Computed values

Al3InN4 (P-43m)
functional: revM06
remark: doubtful: it includes the strain energy of another functional's geometry
alloy formation enthalpy from the F-43m parent compounds AlN and InN: 63.22 meV/atom